DFT results

TaHf₂C₃ (tantalum hafnium carbide) (P-3m1), in the TaNb₂C₃ lattice / PBEsol / ρλ product along [001] 12.63 10⁻¹⁶ Ω m²
Ba (elemental barium) (I4/mmm) / PBEsol / ρλ product along [001] 22.78 10⁻¹⁶ Ω m² / E − E_bcc -1.00 meV/atom